DFT results

first transition state in the aqueous cleavage of the Ge-O bond of Ge(OH)3-OSiH3 (a cluster model of SiGe's oxide) by H3PO4, 6 further explicit waters, etchant at 1 mol/L, associative path; at this point: Ge-O forms; ωB97M-V/SMD//B3LYP-D4; Ge-O Wiberg bond order (bond to the leaving group): 0.69; intrinsic atomic orbital charge on the central Ge: 1.77 e; intrinsic atomic orbital charge on the leaving O: -0.96 e; Ge-O Wiberg bond order (forming bond): 0.14
first transition state in the aqueous cleavage of the Ge-O bond of Ge(GeH3)(OH)2-OGeH3 (a cluster model of germanium's native oxide) by water, 3 further explicit waters, in pure water, associative path; at this point: Ge-O forms and 2 H transfers; ωB97M-V/SMD//B3LYP-D4; Ge-O Wiberg bond order (bond to the leaving group): 0.59; intrinsic atomic orbital charge on the central Ge: 1.32 e; intrinsic atomic orbital charge on the leaving O: -0.84 e; Ge-O Wiberg bond order (forming bond): 0.50
the second intermediate in the aqueous cleavage of the Ge-O bond of Ge(OH)3-OGe(OH)3 (a cluster model of GeO2) by oxalic acid, 3 further explicit waters, etchant at 1 mol/L, associative path; at this point: adduct; ωB97M-V/SMD//B3LYP-D4; Ge-O Wiberg bond order (bond to the leaving group): 0.71; intrinsic atomic orbital charge on the central Ge: 1.74 e; intrinsic atomic orbital charge on the leaving O: -0.94 e